1. NiMo5P2 (P42): r2SCAN+rVV10 calculated energy band gap 0.00 eV